Computed values

| formula | space group | system | method | remark | result |
|---|---|---|---|---|---|
| Cl2 Ni1 O8 | - | freestanding sheet, +1% biaxial strain in its plane | RPBE+U | - | electron affinity 4.5 eV |
| Al1 Ga4 P5 | Imm2, #44 | -1.2% biaxial strain in the (001) plane | revPBE+D3(BJ) | - | hole mass (harmonic mean over directions) 0.241 m_e |
| P1 Ta1 | P-6m2, #187 | - | PET-MAD-S 1.6 (machine-learned potential) | - | lowest optical phonon at the zone centre (negative if imaginary) 344.5 cm⁻¹ |
| In1 N6 Sc2 Y3 | P3m1, #156 | - | GGA-PBE | - | density 5.760 g/cm³; mean distance to the nearest neighbour 2.361 Å; lattice constant a 3.370 Å; lattice constant c 16.28 Å; mean distance from the In site to its 6 nearest neighbours 2.370 Å |
| Al6 Ru3 Ti1 | Amm2, #38 | - | MS2 | - | density of states within about 0.2 eV of the Fermi level 0.369 states/eV per atom |
| Cd1 O4 Sn3 | P4/mmm, #123 | - | GGA-PBE | doubtful | lattice constant c 10.37 Å; mean distance to the nearest neighbour 2.370 Å |
| ReMoS4 | - | sheet | GGA-PBE | - | mean distance to the nearest neighbour 2.386 Å; height between the outermost atoms 3.226 Å; lattice constant a 3.110 Å; lattice constant b 11.41 Å; mean distance from the Re site to its 6 nearest neighbours 2.404 Å |
| Ge3 Si7 W5 | Fmm2, #42 | - | MACE-MPA-0 (machine-learned potential) | without LO-TO splitting | highest zone-center phonon 372 cm⁻¹ |
| In2GaSb3 | C222 | - | MACE-MPA-0 (machine-learned potential) | - | formation energy -0.1 eV per atom |
| Al1 Ga3 | P4/mmm, #123 | - | GGA-PBE | - | lattice constant a 2.993 Å; lattice constant c 8.121 Å; density 5.391 g/cm³; mean distance to the nearest neighbour 2.902 Å |
| Ga3Al4P7 | R3m | R3m order with 43% unlike pairs | r²SCAN | - | formation energy -0.7 eV per atom |
| Ge1 Hf2 O6 | P-3m1, #164 | - | MACE-MPA-0 (machine-learned potential) | - | bulk modulus 232 GPa |